formula, system, theory, remark, result
amorphous SiO2 with 4.1 OH per nm², "reaction O-H* + MoO2Cl2 → O-MoO2Cl* + HCl at a full inhibitor layer of octylphosphonic acid (bound by OctPO3H2 + OH* → PC8H18O3* + H2O; 4.1 per nm²), less one molecule per cell,, 1.45 nm² cell, gas at 10 Pa", transition-state theory on HSE06-D3(BJ)//r2SCAN+rVV10, "not checked against measurements; from a constrained structure, not a true saddle; one patch of a glass that a learned potential made; the reference layer relaxed to a lower form; the slab has a lower form; the top may be a constrained point on the way into the layer; with estimated vibrations", log10 of the rate constant of the reaction from the adsorbed state in s⁻¹ (400 °C) 10.6; log10 of the reverse rate constant in s⁻¹ (400 °C) 11.2; log10 of the reaction probability per collision (400 °C) -3.4
non-crystalline Al2O3 with an areal fluorine density of 7.2 atoms nm⁻², "bis(ethylcyclopentadienyl)ruthenium adsorbed, 10 Pa gas pressure, 1.11 nm² cell", transition-state theory on ωB97M-V//r2SCAN+rVV10, not checked against measurements; one patch of a glass that a learned potential made; the slab has a lower form, "log10 of the equilibrium fractional coverage by the intact molecule, ignoring reactions (250 °C) -2.0"
bare ruthenium(0001), "reaction HfCpCl3 → Hf(C5H5)Cl2* + Cl* (HfCpCl3 = trichloro(cyclopentadienyl)hafnium) at a full inhibitor layer of bis(dimethylamino)dimethylsilane (bound by SiMe2(NMe2)2 → SiC6H17N2* + ½ H2; 1.9 per nm²), 10 Pa gas pressure, 1.57 nm² cell", transition-state theory on optB88-vdW//r2SCAN+rVV10, "not checked against measurements; from a constrained structure, not a true saddle; the inhibitors move aside, over an unknown barrier; the top may be a constrained point on the way into the layer; with estimated vibrations", log10 of the rate constant of the reaction from the adsorbed state in s⁻¹ (250 °C) -0.5
bare TiN(100), "MoCl5 adsorbed on a full inhibitor layer of octylphosphonic acid (bound by OctPO3H2 → PC8H18O3* + ½ H2; 5.0 per nm²), less one molecule per cell,, 1.78 nm² cell", transition-state theory on r2SCAN+rVV10, "not checked against measurements; each molecule is taken to wait as the bound ion; the adsorbed precursor is ionized, so this holds only at about one per cell; with estimated vibrations", Arrhenius activation energy of molecular desorption (400 °C) 1.43 eV; log10 of the prefactor of molecular desorption in s⁻¹ (400 °C) 16.8; log10 of the rate constant of molecular desorption in s⁻¹ (250 °C) 3.0; log10 of the rate constant of molecular desorption in s⁻¹ (400 °C) 6.1; log10 of the rate constant of molecular desorption in s⁻¹ (550 °C) 8.1
"4H-SiC(0001), with one OH on each top Si atom", "reaction O-H* + HfCp(NMe2)3 → O-Hf(NMe2)3* + CpH (HfCp(NMe2)3 = (cyclopentadienyl)tris(dimethylamido)hafnium), 0.98 nm² cell", r2SCAN+rVV10, not checked against measurements; on the hexagonally stacked one of this polytype's two terraces; other bonds change too; the gaseous product is hardly bound there, reaction energy (from the separated reactants to the adsorbed products) -0.54 eV
amorphous HfO2 with 6.7 OH per nm², "reaction O-H* + InCp → O-In* + CpH (InCp = (cyclopentadienyl)indium), 1.19 nm² cell", ωB97M-V//r2SCAN+rVV10, r2SCAN+rVV10 missed its lab check on barriers; one patch of a glass that a learned potential made, activation barrier (from the adsorbed state) 1.12 eV; transition-state energy (relative to the separated reactants) 0.16 eV
"(0001) surface of wurtzite CoO bearing 5.7 bridging OH groups per square nanometre, representing cobalt native oxide", "reaction O-[C6H11]* + HfCl4 → O-HfCl3* + [C6H11]Cl* at a full inhibitor layer of 3-hexyne (bound by hexyne + H* → C6H11*; 2.8 per nm²), less one molecule per cell,, 1.40 nm² supercell", rev-vdW-DF2//r2SCAN+rVV10, not checked against measurements; an unconfirmed saddle; this method nearly closes the oxide's gap, transition-state energy (relative to the separated reactants) 0.09 eV; activation barrier (from the adsorbed state) 2.68 eV
"amorphous MoO3 with an OH density of 4.1 nm⁻², as a model of native Mo oxide", "reaction [C5H5N]* + Ru(tmm)(CO)3 → [C5H5N]Ru(tmm)(CO)2* + CO (Ru(tmm)(CO)3 = tricarbonyl(trimethylenemethane)ruthenium) at a full inhibitor layer of pyridine (bound by pyridine → C5H4N* + H*; 2.0 per nm²), less one molecule per cell,, 10 Pa gas pressure, 1.46 nm² cell", transition-state theory on HSE06-D3(BJ)//r2SCAN+rVV10, "not checked against measurements; a structure isn't fully relaxed; from a constrained structure, not a true saddle; one patch of a glass that a learned potential made; with estimated vibrations", log10 of the rate constant of the reaction from the adsorbed state in s⁻¹ (250 °C) -10.5
amorphous WO3 with 4.1 OH/nm² (model of the native oxide on W), "reaction O-H* + Ru(EtCp)2 → O-Ru(EtCp)* + EtCpH (Ru(EtCp)2 = bis(ethylcyclopentadienyl)ruthenium) at a full inhibitor layer of 3-hexyne (bound by hexyne + H* → C6H11*; 2.7 per nm²), less one molecule per cell,, 10 Pa gas pressure, 1.46 nm² cell", transition-state theory on rev-vdW-DF2//r2SCAN+rVV10, "not checked against measurements; from a constrained structure, not a true saddle; one patch of a glass that a learned potential made; the separated products may be too high; with estimated vibrations", "log10 of the net rate per site in s⁻¹, ignoring competing reactions (150 °C) -17.3; log10 of the net rate per site in s⁻¹, ignoring competing reactions (250 °C) -14.3; log10 of the net rate per site in s⁻¹, ignoring competing reactions (350 °C) -12.3"
"NH2/NH-terminated amorphous Si3N4 (4.3 NH2/nm², 4.3 NH/nm²)", "reaction N-H* + APTES → N-Si(OEt)2(C3H8N)* + EtOH (APTES = (3-aminopropyl)triethoxysilane), 1.16 nm² supercell", rev-vdW-DF2//r2SCAN+rVV10, r2SCAN+rVV10 missed its lab check on barriers; a higher saddle may lie on the way; an unconfirmed saddle; its edge-sharing tetrahedra may be unusually reactive; one patch of a glass that a learned potential made; the slab has a lower form, transition-state energy (relative to the separated reactants) 0.24 eV
"Si(100)-(2×1), with one NH2 and one H on each dimer, and every NH2 on the same side of the row", "reaction Si-H* + Ru(tmm)(CO)3 → Si-Ru(CO)3(tmm·H)* (Ru(tmm)(CO)3 = tricarbonyl(trimethylenemethane)ruthenium) at a full inhibitor layer of butanethiol (bound by BuSH + NH2* → C4H9S* + NH3; 3.4 per nm²), less one molecule per cell,, 1.18 nm² cell, gas at 10 Pa", transition-state theory on optB88-vdW//r2SCAN+rVV10, "not checked against measurements; its electronic state is in doubt; the product can fall back, so it assumes a further step that takes 1 s; with estimated vibrations", "log10 of the net rate per site in s⁻¹, ignoring competing reactions (150 °C) -11.9; log10 of the net rate per site in s⁻¹, ignoring competing reactions (250 °C) -11.7; log10 of the net rate per site in s⁻¹, ignoring competing reactions (350 °C) -12.1"
Mo(110) with a (2×1) overlayer of 0.5 ML O in threefold hollow sites, "reaction MoCl5 → MoCl4* + Cl*, 10 Pa gas pressure, 1.12 nm² cell", transition-state theory on r2SCAN+rVV10, this method missed its lab check on sticking probabilities; a higher saddle may lie on the way; an upper limit; no saddle was found, log10 of the reaction probability per collision (250 °C) 0.0
"bare WC(0001), W termination", "MoO2Cl2 adsorbed on a full inhibitor layer of (dimethylamino)trimethylsilane (bound by SiMe3(NMe2) → SiC4H12N* + CH3*; 1.1 per nm²), 0.88 nm² supercell", transition-state theory on r2SCAN+rVV10, not checked against measurements; with estimated vibrations, Arrhenius activation energy of molecular desorption (400 °C) 3.60 eV; log10 of the prefactor of molecular desorption in s⁻¹ (400 °C) 18.4; log10 of the rate constant of molecular desorption in s⁻¹ (250 °C) -16.3; log10 of the rate constant of molecular desorption in s⁻¹ (400 °C) -8.5; log10 of the rate constant of molecular desorption in s⁻¹ (550 °C) -3.6
bare copper(111), "reaction Co(iPr-amd)2 → C16H33CoN4* + H* (by C-H scission; Co(iPr-amd)2 = bis(N,N'-diisopropylacetamidinato)cobalt), 10 Pa gas pressure, 1.48 nm² cell", transition-state theory on r2SCAN+rVV10, "this method missed its lab check on sticking probabilities; a lower, reacted state exists", log10 of the reverse rate constant in s⁻¹ (250 °C) 7.7; log10 of the reaction probability per collision (250 °C) 0.0
bare Co(0001), "reaction [C2H5O]* + MoCl5 → Cl* + [C2H5O]MoCl4* at a full inhibitor layer of ethanol (bound by EtOH → C2H5O* + ½ H2; 5.4 per nm²), 1.47 nm² cell", rev-vdW-DF2//r2SCAN+rVV10, not checked against measurements; its electronic state is in doubt; the top may be a constrained point on the way into the layer, transition-state energy (relative to the separated reactants) -0.96 eV
"bare Cu(111) versus 4H-SiC(0001), with one H on each top Si atom", "initial uptake of (cyclopentadienyl)tris(dimethylamido)hafnium with no inhibitor, P_prec = 10 Pa", transition-state theory on optB88-vdW//r2SCAN+rVV10 (no better than guessing on published processes), "r2SCAN+rVV10 missed its lab check on sticking probabilities; first steps on ideal surfaces, not a film's selectivity; this approach missed its lab check on selectivity; uptake on Cu(111) may be too high; uptake on H-terminated SiC is rough", log10 of the uptake rate on Cu(111) over that on H-terminated SiC (150 °C) 20.8; log10 of the uptake rate on Cu(111) over that on H-terminated SiC (250 °C) 17.7; log10 of the uptake rate on Cu(111) over that on H-terminated SiC (350 °C) 15.2
bare tungsten(110), "reaction C4H9S* → C4H8 + SH* at a full inhibitor layer of butanethiol (bound by BuSH → C4H9S* + ½ H2; 6.1 per nm²), 1.48 nm² supercell", transition-state theory on r2SCAN+rVV10, this method missed its lab check on layers' densities and losses; with estimated vibrations, log10 of the prefactor of the forward reaction in s⁻¹ (250 °C) 13.0; log10 of the rate constant of the forward reaction in s⁻¹ (250 °C) -3.4
"ZnO(0001) (wurtzite, hydroxylated, bridging OH 5.6/nm²)", "reaction HfCp(NMe2)3 → Hf(C5H5)(NMe2)2* + NMe2* (HfCp(NMe2)3 = (cyclopentadienyl)tris(dimethylamido)hafnium), 10 Pa gas pressure, 1.08 nm² cell", transition-state theory on r2SCAN+rVV10, "this method missed its lab check on sticking probabilities; a lower, reacted state exists; includes a rearrangement of the surface; the adsorbed molecule has a nearly broken bond; the polar slab has an unscreened field; the product can fall back, so it assumes a further step that takes 1 s; the saddle may be that of another motion; with estimated vibrations", "log10 of the net rate per site in s⁻¹, ignoring competing reactions (150 °C) 1.1; log10 of the net rate per site in s⁻¹, ignoring competing reactions (250 °C) 0.8; log10 of the net rate per site in s⁻¹, ignoring competing reactions (350 °C) -0.6; log10 of the net rate per site in s⁻¹, ignoring competing reactions (450 °C) -3.2"
OH-terminated hexagonal La2O3(0001) at a coverage of 10.0 OH nm⁻², "reaction MoCl5 → MoCl4* + Cl* at a full inhibitor layer of aniline (bound by aniline + OH* → C6H6N* + H2O; 3.3 per nm²), less one molecule per cell,, 1.20 nm² supercell", optB88-vdW//r2SCAN+rVV10, "not checked against measurements; a product has no bond to the surface, and might desorb; a surface atom is drawn up, over an unknown barrier; other bonds change too; the slab has a lower form; the surface has many forms, and lower ones may exist", reaction energy (from the separated reactants to the adsorbed products) -3.55 eV
"bare TaN(100), cubic phase, distorted", "MoOF4 adsorbed, 1.54 nm² supercell", transition-state theory on optB88-vdW//r2SCAN+rVV10, not checked against measurements; a structure isn't fully relaxed; its electronic state is in doubt; the ideal slab's distortion is peculiar to this cell, Arrhenius activation energy of molecular desorption (250 °C) 5.71 eV; log10 of the rate constant of molecular desorption in s⁻¹ (150 °C) -49.0; log10 of the rate constant of molecular desorption in s⁻¹ (250 °C) -36.0; log10 of the rate constant of molecular desorption in s⁻¹ (350 °C) -27.2; log10 of the rate constant of molecular desorption in s⁻¹ (450 °C) -20.9
amorphous Ta2O5 surface bearing 4.7 OH groups per nm², "reaction O-H* + MoCl5 → O-MoCl4* + HCl at a full inhibitor layer of butanethiol (bound by BuSH + OH* → C4H9S* + H2O; 3.1 per nm²), less one molecule per cell,, 1.27 nm² supercell", r2SCAN+rVV10, "not checked against measurements; from a constrained structure, not a true saddle; one patch of a glass that a learned potential made; the products lie above the transition state; the slab has a lower form", "transition-state energy (relative to the separated reactants) -1.01 eV; shift of the transition-state energy by the inhibitor (inhibited less uninhibited surface, each at its best site) 1.14 eV"